1. Zn2SnS4 in #82: r²SCAN+rVV10 G-modulus 27 GPa, modulus of elasticity 68 GPa
2. Hf4Ru12C3 in #123: DFT-r2SCAN G-modulus 150 GPa, modulus of elasticity 381 GPa
3. Zn3CrN4 in Pmn21: DFT-r2SCAN G-modulus 69 GPa, modulus of elasticity 182 GPa
4. MoBe16Sn7Ge8As32 in P-4: DFT-r2SCAN G-modulus 50 GPa, modulus of elasticity 122 GPa
5. SrB2O4 in #60: DFT-r2SCAN G-modulus 39 GPa, modulus of elasticity 100 GPa
6. SmNbO4 in C2/c: DFT-r2SCAN G-modulus 57 GPa, modulus of elasticity 151 GPa
7. Fe3Al2Ge in #164: DFT-r2SCAN G-modulus 56 GPa, modulus of elasticity 144 GPa
8. Nb4CuSi in #124: DFT-r2SCAN G-modulus 93 GPa, modulus of elasticity 240 GPa